Simulation summary

Calculations on tin selenide (Sn2Se3) (space group Pnma) with r2SCAN+rVV10 yield a bulk modulus of 28 GPa.
Calculations on Mn5TiP6O24 (space group P1) with r2SCAN+U yield a bulk modulus of 131 GPa.
With r2SCAN, we obtain for Sr3IrSn3 (space group C2/m) a bulk modulus of 46 GPa.
With r2SCAN, we obtain for the Pt-Au compound Pt3Au5 (space group Cmmm) a bulk modulus of 193 GPa.
Calculations on the Ag-Au-Al compound AgAu2Al2 (space group P-1) with r2SCAN yield a bulk modulus of 111 GPa.
Calculations on C4H6FN3Zn (space group I-42d) with r2SCAN+rVV10 yield a bulk modulus of 39 GPa.
Calculations on the Pd-Au-Ga compound Pd4AuGa (space group Cmmm) with r2SCAN yield a bulk modulus of 168 GPa.
Calculations on the Zr-Zn-Al compound Zr5ZnAl3 (space group P6_3/mcm) with r2SCAN yield a bulk modulus of 108 GPa.